A (110) slab of L10 PtZn (P4/mmm) (film 6.1 angstroms in thickness) was studied in DFT-LDA, where its workfunction equals 4.88 eV. Within GGA-PBEsol, a 2D form of HfTe5 (hafnium pentatelluride) (Cmcm) (1-layer-thick film) is found to have a workfunction of 4.28 eV.